| Compound | Symmetry | Method | Result |
|---|---|---|---|
| MgRh2P | Cmcm | DFT-r2SCAN | Rh 4d electron count per atom (filled states) 8.5; EF-referenced center of mass of the occupied Rh 4d partial DOS -2.89 eV; P 3p electron count per atom (filled states) 3.5; EF-referenced center of mass of the occupied P 3p partial DOS -5.56 eV |
| Pt8Cu2Sn | C2/m | DFT-r2SCAN | Sn 5p electron count per atom (filled states) 2.6; EF-referenced center of mass of the occupied Sn 5p partial DOS -5.25 eV |
| TaRhCuGa | F-43m | DFT-r2SCAN | Ga 4s electron count per atom (filled states) 1.1; normalized first moment of the occupied Ga 4s projected density of states about the VBM -7.68 eV; Ga 4p electron count per atom (filled states) 2.6; normalized first moment of the occupied Ga 4p projected density of states about the VBM -3.72 eV |
| PbAs2O6 | P63/mcm | DFT-r2SCAN | As 4p electron count per atom (filled states) 1.2; normalized first moment of the occupied As 4p projected density of states about the VBM -6.02 eV; O 2p electron count per atom (filled states) 4.9; normalized first moment of the occupied O 2p projected density of states about the VBM -3.32 eV |
| Sc3Ru3SiSb2 | P-62m | DFT-r2SCAN | Sb 5s electron count per atom (filled states) 1.5; EF-referenced center of mass of the occupied Sb 5s partial DOS -10.42 eV; Sb 5p electron count per atom (filled states) 3.8; EF-referenced center of mass of the occupied Sb 5p partial DOS -3.69 eV |
| Ag3RhF6 | P21/c | DFT-r2SCAN | Ag 4d electron count per atom (filled states) 9.9; normalized first moment of the occupied Ag 4d projected density of states about the VBM -1.42 eV; Rh 4d electron count per atom (filled states) 7.1; normalized first moment of the occupied Rh 4d projected density of states about the VBM -1.94 eV; F 2p electron count per atom (filled states) 5.6; normalized first moment of the occupied F 2p projected density of states about the VBM -4.74 eV |
| EuHo2S4 | Pnma | DFT-r2SCAN | Eu 5d electron count per atom (filled states) 1.3; Eu 4f electron count per atom (filled states) 6.9; normalized first moment of the occupied Eu 4f projected density of states about the VBM -0.07 eV; Ho 5d electron count per atom (filled states) 1.8; S 3p electron count per atom (filled states) 4.7; normalized first moment of the occupied S 3p projected density of states about the VBM -3.81 eV |
| SrRh2Ga2 | I4/mmm | DFT-r2SCAN | Rh 4d electron count per atom (filled states) 8.5; EF-referenced center of mass of the occupied Rh 4d partial DOS -2.47 eV; Ga 4s electron count per atom (filled states) 1.3; EF-referenced center of mass of the occupied Ga 4s partial DOS -6.85 eV; Ga 4p electron count per atom (filled states) 2.2; EF-referenced center of mass of the occupied Ga 4p partial DOS -2.84 eV |